The reaction PH2* → PH* + H* (decomposition of an adsorbed fragment; the group's H moves to a surface Si atom that is two bonds from its site) at two neighbouring atoms of a step's edge (Si-PH2 and bare Si) on stepped (000-1) surface of 4H-SiC (bilayer step height), all other surface sites capped by H (cell cross-section 2.62 nm² parallel to the surface) was studied in transition-state theory on r2SCAN+rVV10 (remark: this method missed its lab check on barriers), where its log10(k/s⁻¹) at 1100 °C equals 11.6, its log10(k/s⁻¹) at 1350 °C equals 11.8 and its log10(k/s⁻¹) at 1600 °C equals 12.0.

Within rev-vdW-DF2//r2SCAN+rVV10, the reaction Hf(OtBu)4 → Hf(OtBu)3* + OtBu* (Hf(OtBu)4 = tetrakis(tert-butoxo)hafnium) at a full inhibitor layer of acetylacetone (enol) (bound by Hacac → C5H7O2* + ½ H2; 2.7 per nm²) on clean Cu(111) surface (cell footprint 1.48 nm²) (remark: not checked against measurements; the inhibitors move aside, over an unknown barrier) is found to have an adsorbed-product state energy with respect to the isolated reactants of 0.15 eV.

Within ωB97M-V/SMD//B3LYP-D4, the fourth transition state in the aqueous cleavage of the Si-C bond of Si(OH)F2-CH3 (a cluster model of a low-k organosilicate) by HF2⁻ (3 further explicit waters, etchant at 1 mol/L, associative path; at this point: Si-C breaks and H transfer) is found to have a Si-C Wiberg bond order (bond to the leaving group) of 0.37, an IAO-derived charge of the silicon center of 1.97 e and an IAO charge q(C) of the leaving atom of -0.91 e.

Within r2SCAN+rVV10, ZrCp(NMe2)3 adsorbed on TiN(111), with a full layer of O in the places of the next N (coverage 0.68 per nm², intact) (remark: an idealized termination; a bond of the surface opens) is found to have a shortest N(adsorbate)-Ti(surface) bond length of 2.03 Å, a largest Zr-N bond length change, adsorbed minus free molecule of 0.275 Å, a largest Zr-C bond length change, adsorbed minus free molecule of -0.080 Å and a largest C-N bond length change, adsorbed minus free molecule of 0.044 Å.

Within ωB97M-V//ωB97X-D3(BJ), the gas-phase ion-pair formation e⁻ + Mo(O)Me → MoO⁺ + CH3⁻ + e⁻ (remark: not checked against measurements; a ground state's spin is unsure) is found to have a thermodynamic energy threshold E_thr at 0 K of 10.37 eV.

Within r2SCAN+rVV10, the reaction HCl(g) → HCl(surface, split or whole) on hydroxylated monoclinic ZrO2(-111) with 4.5×10¹⁴ bridging OH/cm², after adsorbing 6.0×10¹⁴ HCl/cm² (simulation cell with a 1.33 nm² cross-section parallel to the surface) (remark: not checked against measurements; a rebuilt layer, which a real surface needn't reach) is found to have an average ΔE of reaction over the coverage range from zero to the present coverage of -1.34 eV and an average ΔE of reaction over the coverage range from 4.5 per nm² to the present coverage of -0.49 eV.

Within rev-vdW-DF2, the reaction MeCpH* → (MeCp)* + H* on Ru(0001) (MeCpH: 1-methylcyclopentadiene) (remark: this method missed its lab check) is found to have an energy barrier for the surface reaction from the adsorbed initial state of 0.25 eV and an apparent activation barrier, referenced to the gas-phase reactant of -2.15 eV.

the formation of CO* and OH* from COOH* on the Mo/N-terminated (001) facet of β-phase Mo2N was studied in r2SCAN+rVV10//rev-vdW-DF2 (remark: not checked against measurements), where its ΔrE for separately adsorbed species equals -0.62 eV.

pseudomorphic Ag on Nb(100) (1 monolayer) was studied in r2SCAN+rVV10, where its surface work function equals 4.35 eV, its shortest distance between the first layer and substrate Nb atoms equals 2.91 Å, its QTAIM (Bader) charge per atom of the first layer equals -0.47 e, its abs(μ_spin) per atom (Hirshfeld, top layer) equals 0.00 μ_B and its top-layer εd relative to EF equals -4.57 eV.

TaF5 adsorbed on H-terminated Si(100)-(2×1) with one H per dimer atom (molecular adsorption, coverage 0.85 nm⁻²) was studied in r2SCAN+rVV10 (remark: not checked against measurements; counts from the monomer, though the vapour can be largely dimers), where its ΔE_ads (negative means binding) equals -0.59 eV.

Within rev-vdW-DF2, CH3N(CH2)CH3 on Al-terminated RuAl(100) is found to have a shortest adsorbate-to-substrate C–Al bond distance of 2.06 Å, a shortest adsorbate-to-substrate N–Al bond distance of 2.14 Å and a largest C-N bond length inside the adsorbate of 1.54 Å.

The reaction O-H* + Hf(MeCp)2Me(OMe) → O-Hf(MeCp)2Me* + MeOH (Hf(MeCp)2Me(OMe) = methoxo(methyl)bis(methylcyclopentadienyl)hafnium) at a full inhibitor layer of bis(dimethylamino)dimethylsilane (bound by SiMe2(NMe2)2 + H* → SiC4H12N* + C2H7N; 1.7 per nm²) on OH-terminated amorphous HfO2 (6.7 OH nm⁻²) (cell footprint 1.19 nm²) was studied in ωB97M-V//r2SCAN+rVV10 (remark: not checked against measurements; a product has no bond to the surface, and might desorb; a surface atom is drawn up, over an unknown barrier; one patch of a glass that a learned potential made), where its adsorbed-product state energy with respect to the isolated reactants equals 0.59 eV and its overall reaction energy, separated reactants to separated products equals 1.70 eV.

Within ωB97M-V//ωB97X-D3(BJ), the gas-phase dissociative ionization e⁻ + PH2(NMe2) → PH2⁺ + NMe2 + 2 e⁻ (remark: not checked against measurements) is found to have a thermodynamic energy threshold E_thr at 0 K of 12.51 eV.

tetragonal Hf0.5Zr0.5O2 (P42/nmc) whose cation sites are 6.25% Ga and 6.25% Sc and whose O sites are 3.12% vacant for charge compensation (zero stress, one Hf14Zr14Ga2Sc2O62 special quasirandom structure (SQS)) was studied in LDA (remark: the same calculation in r2SCAN+rVV10 missed its lab check; a more distorted form of the stress-free polar phase is lower), where its total energy relative to the ferroelectric orthorhombic phase (Pca21) equals -40.3 meV per formula unit.

Within PBEsol, h-BN-like AlN with 16.7% In substitution on the cation sublattice, layers constrained to be planar (Al40In8N48 SQS supercell, one configuration, coherent with wurtzite (0001) at +3% biaxial strain) (remark: not checked against measurements) is found to have an a-axis lattice constant of 3.274 Å and a cell length c of 4.472 Å.

gaseous MoCp(OH)2⁻ (triplet, anion of: (cyclopentadienyl)dihydroxomolybdenum) was studied in r2SCAN-D4//ωB97X-D3(BJ), where its Eel(S = 0) − Eel(S = 1) equals 0.19 eV.